First-principles data

hybrid DFT (HSE06) run on Cd2Be2S3Se [Amm2], at 7.5 GPa finished: theoretical min. direct gap = 2.722 eV
SCAN0 run on BaSrSnO4 [Cmcm] finished: theoretical min. direct gap = 5.615 eV
GW (G₀W₀@PBE) run on Sc2Ti2O7 [C2/m], on the lattice of Sc2Si2O7 finished: theoretical min. direct gap = 5.825 eV
optB86b-vdW+U run on chalcopyrite CuAlTe2, -2.4% biaxial strain in the (001) plane finished: theoretical min. direct gap = 1.479 eV; vs lab value: unstrained CuAlTe2 (chalcopyrite, I-42d): band gap = 2.06 eV (300 K)